According to PBEsol+DMFT, CoGd6Te2 [P-62m, #189] (uniaxially strained by -1% along [0001]) has a largest lasting moment of a d shell in the paramagnet of 0.152 μB, a largest instantaneous moment of a d shell of 1.456 μB and a mass enhancement of the quasiparticles of 1.056. According to PBEsol+DMFT, Co2AuSn4 [R-3m] (at 5 GPa) has a largest lasting moment of a d shell in the paramagnet of 0.127 μB, a largest instantaneous moment of a d shell of 1.326 μB and a mass enhancement of the quasiparticles of 1.246.